Calculated properties

Co2SnGe [P21/c], (001) surface, 5.4 Å film | HSE06 hybrid DFT (remark: doubtful) | work function Φ 4.34 eV
monoclinic In₂PdSc(110) [C2/m, no. 12], 9.0 Å thick film | r2SCAN meta-GGA | work function Φ 4.00 eV
orthorhombic Ga₂Os(001) [Fddd, no. 70], 6.5 Å thick film | WC | work function Φ 4.67 eV
tetragonal MgRh₃V₂(110) [P4/mmm, no. 123], 8.0 Å thick film | HSE06 hybrid DFT | work function Φ 4.51 eV
rhombohedral AgBaPdZn(11-20) [R3m, no. 160], 6.7 Å thick film | r2SCAN meta-GGA | work function Φ 3.07 eV
trigonal Cr₂Mn(11-20) [P-3m1, no. 164], 9.8 Å thick film | HSE06 hybrid DFT | work function Φ 5.01 eV
rhombohedral BaGdO₂(11-20) [R-3m, no. 166], 3.5 Å thick film | MS1 | work function Φ 2.88 eV
IrCo, (010) film, about 8 Å thick ({0001} on the underlying hexagonal axes), with Pt for the outermost Co | DFT (PBEsol) | work function Φ 5.58 eV
hexagonal As₂FeNb₆(10-10) [P-62m, no. 189], 18.3 Å thick film | r2SCAN meta-GGA | work function Φ 4.10 eV
TiNiSi [P-62m], (10-10) surface, 20.9 Å film | r2SCAN meta-GGA | work function Φ 3.57 eV
PtAg3 [Pm-3m], (311) surface, 3.6 Å film | HSE06 hybrid DFT (remark: doubtful) | work function Φ 4.28 eV
MgIn2As2, (10-10) film, about 10 Å thick (on the ordered crystal's own axes), with Tl for the outermost In | HSE03 | work function Φ 4.55 eV
orthorhombic Ba₂PdSr₃(010) [Immm, no. 71], 11.9 Å thick film | r2SCAN meta-GGA | work function Φ 2.45 eV
NaCl-type scandium arsenide(001), 16.2 Å thick film | SOGGA | work function Φ 4.36 eV
NbW, film with its surfaces parallel to the (111) planes, around 7 Å in thickness | AM05 | work function Φ 2.92 eV
tetragonal AsYZr(100) [P4/nmm, no. 129], 8.1 Å thick film | r2SCAN meta-GGA | work function Φ 3.60 eV
cubic AuSn(110) [Pm-3m, no. 221], 7.4 Å thick film | HSE06 hybrid DFT (remark: doubtful) | work function Φ 4.42 eV
cubic CrV(111) [Fd-3m, no. 227], 6.6 Å thick film | DFT (PBEsol) | work function Φ 4.27 eV
WSeTe [C2/m], sheet, 4 layers | r2SCAN+rVV10 | work function Φ 4.75 eV
hexagonal CaGe₂LaNi₄(11-20) [P-6m2, no. 187], 10.2 Å thick film | HSEsol | work function Φ 3.58 eV
cubic CuHfInPt(110) [F-43m, no. 216], 6.8 Å thick film | DFT-LDA | work function Φ 4.35 eV
tetragonal Ba₂GaSr(110) [P4/mmm, no. 123], 14.5 Å thick film | HSE06 hybrid DFT | work function Φ 2.58 eV
tetragonal HfSi₂Ta₂Zr(100) [I4mm, no. 107], 5.7 Å thick film | HSE06 hybrid DFT | work function Φ 3.92 eV
MnSe [P63/mmc], (11-20) surface, 3.8 Å film | PBEsol+SOC (remark: not the ground state) | work function Φ 4.72 eV